First-principles data

Within r2SCAN, substitutional lithium on the zirconium site in polar orthorhombic zirconium dioxide is found to have a nearest-neighbour distance d_NN of Li (neighbour: O), charge +1 of 1.94 Å, a lithium displacement from the lattice site in the +1 charge state of 0.52 Å, a nearest-neighbour distance d_NN of Li (neighbour: O), charge 0 of 1.88 Å and a lithium displacement from the lattice site in the 0 charge state of 0.49 Å.